Computed values

Q: What does DFT (r2SCAN) give for FeTbGe₂ (P2₁/m, #11)?
A: The average volume per atom is 18.3 Å3/atom.

Task: estimate the DFT (r2SCAN) result for V4Mo3Al (R3m).
Answer: average volume per atom 14.3 Å3/atom